{"formula": "gas-phase ligand exchange between AlF3 and GeH4 to form AlHF2 and GeH3F", "xc": "ωB97X-D3(BJ)", "internuclear separation of the reacting Al–F bond in the first reactant [angstrom]": 1.64, "Mayer bond order (MBO) of the reactive Al–F bond in the first reactant": 1.15, "Hirshfeld charge of Al in the first reactant [e]": 0.86, "d(Ge–H) of the reacting bond in the second reactant [angstrom]": 1.53, "Mayer's bond order for the reacting germanium-hydrogen bond in the second-listed reactant": 0.96, "Hirshfeld atomic charge q(Ge) in the second reactant [e]": 0.24}